[r²SCAN] a-In-Ga-O (cation ratio In:Ga = 1:5), Ga atom (bonded to 4 O; 3.61 Å from the defect) at an O vacancy (charge +2; the missing O was bonded to 1 In and 2 Ga; nearest metals Ga at 2.1 Å, Ga at 2.4 Å, In at 2.5 Å, Ga at 3.6 Å and Ga at 3.6 Å) (remark: not checked against measurements; a learned potential made the glass; includes a lasting rearrangement of the glass; without the cell's charged background, about 0.2 eV higher per unit of positive charge; with the core hole its sign may differ): initial-state Ga 1s binding-energy shift (relative to its element's mean in the defect-free film) = -0.09 eV, initial-state Ga 1s binding-energy shift (relative to the same atom without the defect) = 0.08 eV